{"formula": "Al2Te4O11", "sg": "P21/c", "xc": "r2SCAN+D4", "formation energy from the elements [eV atom⁻¹]": -1.8}
{"formula": "monoclinic Ba2ZnSi2O7", "sg": "C2/c", "xc": "an optimally tuned hybrid with spin-orbit coupling", "theoretical bandgap [eV]": 7.5}
{"formula": "trigonal Ca3Al3SbSi2O14", "sg": "P321", "xc": "mBJ", "theoretical difference between the lowest direct gap and the fundamental band gap in mBJ [eV]": 0.14}
{"formula": "rhombohedral SrAl2Sb2O7", "sg": "R32", "xc": "HSE06", "theoretical bandgap [eV]": 4.4}
{"formula": "monoclinic Th4Ge3N2", "sg": "C2/m", "xc": "r2SCAN+rVV10", "net magnetic moment μ [μB/atom]": 0.0}
{"formula": "tetragonal CuMg31O32", "sg": "P4/mmm", "xc": "r2SCAN0", "theoretical bandgap [eV]": 5.0}
{"formula": "orthorhombic SrCu3O4", "sg": "Cmmm", "xc": "r²SCAN", "compression modulus [GPa]": 98}
{"formula": "monoclinic Na2CdSiO4", "sg": "Pc", "xc": "r²SCAN", "net magnetic moment μ [μB/atom]": 0.0}
{"formula": "rhombohedral ScHfN2", "sg": "R-3m", "xc": "r²SCAN", "V/N [A^3/atom]": 11}
{"formula": "monoclinic K2CaPbO4", "sg": "P2/m", "xc": "DD-r2SCANH with spin-orbit coupling", "Eg^dir − Eg (DD-r2SCANH) [eV]": 0.28}
{"formula": "orthorhombic ScHf3Si4(001) surface", "sg": "Pmm2", "xc": "RPBE", "remark": "on the Sc side of (001), next to Sc and Si", "activation barrier Ea for dissociating gaseous N2 on the surface, calculated with the RPBE functional [eV]": 0.49, "dissociative chemisorption energy of N2 with fragments on neighbouring sites at the RPBE level [eV]": -1.65}
{"formula": "monoclinic Sr2Ti6O13", "sg": "C2/m", "xc": "r2SCAN+U", "formation energy from the elements [eV atom⁻¹]": -3.3}
{"formula": "orthorhombic AlSiCN(120) surface", "sg": "Pmn2_1", "xc": "r2SCAN+rVV10", "surface energy σ [J/m²]": 2.8}
{"formula": "cubic U2Ru6B", "sg": "Fm-3m", "xc": "r²SCAN", "shear elastic modulus [GPa]": 101, "tensile modulus [GPa]": 267}
{"formula": "monoclinic YInTe3", "sg": "C2/m", "xc": "r2SCAN+rVV10", "V/N [A^3/atom]": 36}
{"formula": "Ti3Ta2MoB4", "sg": "Amm2", "case": "interstitial O", "xc": "r²SCAN", "binding energy Eb of one inserted O atom [eV]": 3.42, "change in cell volume induced by one extra oxygen atom [Å³]": 5.8, "net spin moment change of the simulation cell after inserting one oxygen atom [μ_B]": 0.00}
{"formula": "rhombohedral Y2PdZn16(11-20) surface", "sg": "R3m", "xc": "r²SCAN", "surface energy σ [J/m²]": 1.3}
{"formula": "trigonal NaGeSbTe3", "sg": "P3m1", "xc": "r2SCAN+rVV10", "compression modulus [GPa]": 37}
{"formula": "monoclinic Pd5B2(100) surface", "sg": "C2/c", "xc": "r²SCAN", "Ead (intact H2O, r2SCAN) [eV]": -0.56}
{"formula": "orthorhombic Ba2AgO3", "sg": "Immm", "xc": "r²SCAN", "mass density [g/cm^3]": 6.55, "energy above the convex hull of competing phases [meV per atom]": -44, "cohesive energy (E_coh) [eV atom⁻¹]": 4.62}
{"formula": "monoclinic ScAl31Sb16P16", "sg": "C2", "xc": "HSEsol", "theoretical band gap with SOC [eV]": 1.65, "mass density [g/cm^3]": 3.56, "energy above the convex hull of competing phases [meV per atom]": 60}
{"formula": "Pu2Ga", "sg": "P63/mmc", "xc": "r²SCAN", "net magnetic moment μ [μB/atom]": 0.0}
{"formula": "triclinic KNa2BaFeTi3Si4O18", "sg": "P1", "xc": "r2SCAN+U", "net magnetic moment μ [μB/atom]": 0.0}
{"formula": "BiInTe", "sg": "C2/m", "xc": "HSE06", "theoretical Eg^dir [eV]": 0.90, "theoretical band gap with SOC [eV]": 0.19}